First-principles data

With r2SCAN, we obtain for Ga substituting for Cu in delafossite YCuO2 [R-3m] (1 in 13) a substitution energy of 0.08 eV. With r2SCAN, we obtain for the point defect S_Se in rhombohedral Mg₂SeTe [R3m] (1/16 substitution) a substitution energy of -0.23 eV. With r2SCAN+rVV10, we obtain for the point defect Al_Cd (site 3 of 3) in tetragonal Cd₇MgTe₈ [I-42m] (1/14 substitution) (remark: doubtful: it includes the strain energy of another functional's geometry) a substitution energy of 1.26 eV. Calculations on the point defect Ga_Sn (next to 3 S, 2 Se and 1 Te) in monoclinic S₃Se₂Sn₄Te₃ [Cm] (1/8 substitution) with PBEsol yield a substitution energy of 0.07 eV. Calculations on Si substituting for Te (6-fold site) in rhombohedral Bi2Te3 [R-3m] (1 in 21) with LDA yield a substitution energy of 2.52 eV. Calculations on the point defect C_N in tetragonal BeCa₂N₂ [I4/mmm] (1/10 substitution) with AM05 (remark: doubtful: it includes the strain energy of another functional's geometry) yield a substitution energy of 3.87 eV. Calculations on the point defect In_Si (site 1 of 2) in orthorhombic As₂Si (1/16 substitution) with HSE06+D3(BJ) yield a substitution energy of 1.01 eV. Calculations on the point defect Mg_Co in orthorhombic CoSe₂ (1/8 substitution) with optPBE-vdW (remark: doubtful: it includes the strain energy of another functional's geometry) yield a substitution energy of -0.84 eV.